DFT results

F-43m ZnTe(110) on I4/m Ba2CaWO6(112) was studied in r²SCAN+rVV10 with HSE06 band edges, where its valence band offset of the film with respect to the substrate equals 2.63 eV and its conduction band offset of the film with respect to the substrate equals 0.41 eV.